Cr3MnAl2 [P4mm, No. 99] was studied in DFT-r2SCAN, where its net magnetization equals 0.11 μB per atom.
Within DFT-r2SCAN, BaCrMoTe4 [P-1, No. 2] (remark: the magnetic order is undecided) is found to have a net magnetization of 0.42 μB per atom.